Simulation summary

second intermediate in the aqueous cleavage of the Si-P bond of Si(OH)3-PH2 (a cluster model of phosphorus-doped silicon) by HF2⁻, 3 further explicit waters, etchant at 1 mol/L, associative path; at this point: with the bond broken and a new group on the center by ωB97M-V/SMD//B3LYP-D4 => IAO charge on the central Si atom 2.00 e, leaving-phosphorus IAO charge -0.65 e, Wiberg bond index of the newly formed Si–F bond 0.62
second intermediate in the aqueous cleavage of the Si-Si bond of SiH(SiH3)(OH)-SiH3 (a cluster model of silicon) by water (helped by NH3), 3 further explicit waters, etchant at 1 mol/L, associative path; at this point: with the bond broken and a new group on the center by ωB97M-V/SMD//B3LYP-D4 => IAO charge on the central Si atom 1.19 e, leaving-silicon IAO charge -0.25 e
Int2 of Si-Si bond breaking in Si(OH)₃-SiH₂SiH₃ by OH⁻ in aqueous solution (cluster model of silicon), 3 further explicit waters, etchant at 1 mol/L, associative path; at this point: with the bond broken and a new group on the center by ωB97M-V/SMD//B3LYP-D4 => IAO charge on the central Si atom 1.93 e, leaving-silicon IAO charge -0.34 e
the third intermediate in the aqueous cleavage of the Si-Ge bond of Si(OH)3-Ge(GeH3)3 (a cluster model of SiGe) by water, 3 further explicit waters, in pure water, associative path; at this point: with the bond broken and a new group on the center by ωB97M-V/SMD//B3LYP-D4 => IAO charge on the central Si atom 1.95 e, leaving-germanium IAO charge -0.45 e
second intermediate in the aqueous cleavage of the Si-Si bond of Si(OH)3-Si(SiH3)(GeH3)2 (a cluster model of SiGe) by F⁻, 3 further explicit waters, etchant at 1 mol/L, associative path; at this point: with the bond broken and a new group on the center by ωB97M-V/SMD//B3LYP-D4 => IAO charge on the central Si atom 1.99 e, leaving-silicon IAO charge -0.41 e, Wiberg bond index of the newly formed Si–F bond 0.61